Computed values

[r2SCAN meta-GGA] amorphous GeAsTeSe (atomic ratio Ge:As:Te:Se = 15:22:24:39) (remark: a learned potential made the glass): zero-frequency dielectric constant = 13.0
[r2SCAN+rVV10] amorphous Si23Al12.4O64.6 (remark: a learned potential made the glass): mass per unit volume = 2.412 g/cc, E = 83.6 GPa, cation coordination number (mean) = 4.07, bond length (mean) = 1.678 Å, formation energy = -3.00 eV/atom
[r2SCAN meta-GGA] amorphous Ti27.4Hf3.7Bi2.7O66.2 (remark: a learned potential made the glass): zero-frequency dielectric constant = 31.1
[r2SCAN meta-GGA] amorphous La44Zr26Al24Hf6 oxide (remark: a learned potential made the glass): zero-frequency dielectric constant = 20.8
[r2SCAN with HSE06's shift] amorphous Hf15.2Ti8.1Zr7.8Al2.7O66.2 (remark: a learned potential made the glass): computed Tauc optical gap = 4.42 eV, RI at 633 nm = 2.162
[r2SCAN meta-GGA] amorphous SiSe (atomic ratio Si:Se = 18:82) (remark: a learned potential made the glass): zero-frequency dielectric constant = 6.91
[r2SCAN+rVV10] amorphous In18.9Ga11.5Zn8.2Zr2.5O58.8 (remark: a learned potential made the glass): mass per unit volume = 6.091 g/cc, E = 105 GPa, cation coordination number (mean) = 5.08, bond length (mean) = 2.061 Å, formation energy = -1.94 eV/atom
[r2SCAN with HSE06's shift] amorphous As13Se48Te39 (remark: a learned potential made the glass): RI at 1550 nm = 4.083
[r2SCAN with HSE06's shift] amorphous InAsSbS (atomic ratio In:As:Sb:S = 13:36:20:31) (remark: a learned potential made the glass; this method failed a lab check: Tauc gap, between like materials): computed Tauc optical gap = 0.666 eV
[r2SCAN+rVV10] amorphous Al38Hf34Ta28 oxide (remark: a learned potential made the glass): mass per unit volume = 7.019 g/cc, E = 124 GPa, cation coordination number (mean) = 5.54, bond length (mean) = 1.975 Å, formation energy = -3.31 eV/atom
[r2SCAN with HSE06's shift] amorphous Sr20Zr20O60 (remark: a learned potential made the glass): computed Tauc optical gap = 5.25 eV, RI at 633 nm = 1.940
[r2SCAN+rVV10] amorphous La–Hf–Zr–O–N (15.7 at.% La, 13.3 at.% Hf, 11.3 at.% Zr, 34.1 at.% O and 25.7 at.% N) (remark: a learned potential made the glass): mass per unit volume = 7.079 g/cc, E = 111 GPa, cation coordination number (mean) = 5.88, bond length (mean) = 2.292 Å, formation energy = -2.79 eV/atom
[r2SCAN+rVV10] amorphous Si73Na20Zr7 oxide (remark: a learned potential made the glass): mass per unit volume = 2.588 g/cc, E = 65.8 GPa, cation coordination number (mean) = 4.42, bond length (mean) = 1.872 Å, formation energy = -2.94 eV/atom
[r2SCAN meta-GGA] amorphous GaGeSe (atomic ratio Ga:Ge:Se = 11:31:58) (remark: a learned potential made the glass): zero-frequency dielectric constant = 14.0
[r2SCAN with HSE06's shift] amorphous GeSbS (atomic ratio Ge:Sb:S = 45:20:35) (remark: a learned potential made the glass): RI at 1550 nm = 4.157
[r2SCAN meta-GGA] amorphous Hf15.3Al13.1Ti7.1O64.5 (remark: a learned potential made the glass): zero-frequency dielectric constant = 17.5